DFT results

Compound; System; Method; Remark; Result
Cl diffusion along the coincidence interface of Cu(001) with TiN(001); commensurate 13:9 interface supercell, rotated 33.7°, TiN strained 1.5%/1.5%; RPBE; "the same calculation in r2SCAN missed its lab check; an idealized interface; may depend on the cell's width"; "Cl interstitial/interstitialcy migration energy, [110] direction 1.00 eV; Cl interstitial/interstitialcy migration energy, [-110] direction 1.00 eV"
Cl diffusion along the Σ17 (410)[001] symmetric tilt grain boundary in fcc Cu; -; r²SCAN; "this method missed its lab check; may depend on the cell's width"; Cl interstitial/interstitialcy migration energy, [001] direction 0.69 eV
diffusion of Cl in the plane of the coincidence interface of Rh(111) with Si-terminated 3C-SiC(111); commensurate 4:3 interface supercell, rotated 30°, SiC strained 0.7%/0.7%; PBEsol; "the same calculation in r2SCAN missed its lab check; an idealized interface; may depend on the cell's width"; "Cl interstitial/interstitialcy migration energy, [-101] direction 1.28 eV; Cl interstitial/interstitialcy migration energy, [1-21] direction 1.28 eV"